Computed values

Formula; Case; Functional; Remark; Surface stress along the cell's 7.26 Å edge (positive if tensile) [N/m]; Surface stress perpendicular to the cell's 7.26 Å edge (positive if tensile) [N/m]; Magnitude of the shear surface stress along the cell's 7.26 Å edge [N/m]
isolated slab with 5 metal-atom layers built from bulk P21/c HfO2 in the (111) orientation; HCl adsorbed on both faces, 3 per 49 Å² on each; r2SCAN+rVV10; not checked against measurements; -1.12; -1.94; 1.04